## Nb2WMo3 in Cmm2, -1% biaxial strain in the (001) plane
DFT-LDA results
density of states within about 0.2 eV of the Fermi level: 0.517 states/eV per atom

## tetragonal Pb₂FeNbO₆ in P4/mmm
SCAN results
density of states within about 0.2 eV of the Fermi level: 0.117 states/eV per atom
spin polarisation near the Fermi level: -62.06 %
largest spin moment on one atom: 4.083 μB
observed: PbFe0.5Nb0.5O3 (alloy, rhombohedral perovskite, R3): ordered moment = 0.8 μB (polycrystal, for Fe, 77 K, neutron diffraction)

## tetragonal Ba₂FeTaO₆ in P4/mmm
GGA-PBEsol results
remark: not the ground state
density of states within about 0.2 eV of the Fermi level: 0.235 states/eV per atom
spin polarisation near the Fermi level: -55.94 %
largest spin moment on one atom: 3.490 μB

## cubic BaMoO₃, under biaxial strain of +3% in the (110) plane, other dimensions fixed
GGA-PBEsol results
density of states within about 0.2 eV of the Fermi level: 0.403 states/eV per atom
energy relative to the unstrained cell: 28.85 meV/atom
mean in-plane stress, positive in tension: 11.55 GPa

## orthorhombic NbRh in Pmma
GGA-PBEsol results
density of states within about 0.2 eV of the Fermi level: 1.010 states/eV per atom
mean Fermi velocity: 4.031 10⁵ m/s

## rhombohedral PtCoSi₄ in R3̄m, 10 GPa
GGA-PBEsol results
density of states within about 0.2 eV of the Fermi level: 0.180 states/eV per atom

## monoclinic IrPt₃Si₄ in Pm
WC results
density of states within about 0.2 eV of the Fermi level: 0.246 states/eV per atom

## tetragonal Cu₂Mn₂AsP in P4mm
GGA-PBEsol results
remark: not the ground state
density of states within about 0.2 eV of the Fermi level: 0.704 states/eV per atom
spin polarisation near the Fermi level: -18.82 %
largest spin moment on one atom: 2.231 μB

## hexagonal Ti₂SiSn in P6̄m2
rev-vdW-DF2 results
density of states within about 0.2 eV of the Fermi level: 0.821 states/eV per atom
mean Fermi velocity: 3.915 10⁵ m/s

## cubic SnSe in Pm3̄m
GGA-PBE results
density of states within about 0.2 eV of the Fermi level: 0.488 states/eV per atom
mean Fermi velocity: 6.806 10⁵ m/s
energy relative to the rocksalt structure: 256.6 meV/atom

## Bi2RuFeO6 in P4/mmm, at 8 GPa
r2SCAN meta-GGA results
density of states within about 0.2 eV of the Fermi level: 0.297 states/eV per atom
spin polarisation near the Fermi level: -59.05 %
largest spin moment on one atom: 3.613 μB

## rhombohedral HfTiCSi in R3m, +3% equibiaxial strain in (0001)
GGA-PBE results
density of states within about 0.2 eV of the Fermi level: 0.469 states/eV per atom
mean Fermi velocity: 4.391 10⁵ m/s
energy relative to the unstrained cell: 16.95 meV/atom
mean in-plane stress, positive in tension: 6.402 GPa